Calculated properties

Task: estimate the r²SCAN result for Ti4NiSb4 in C2/m.
Answer: ΔE_f -0.53 eV atom⁻¹

Task: estimate the r²SCAN+U result for orthorhombic VCaO₃ in Pnma.
Answer: ΔE_f -2.94 eV atom⁻¹

Task: estimate the r²SCAN result for FeMn₃K₂Sb₄ in Cmme.
Answer: ΔE_f -0.34 eV atom⁻¹

Q: What does r²SCAN+U give for Co₃NiO₄ in Pmn2₁?
A: The ΔE_f is -1.15 eV atom⁻¹.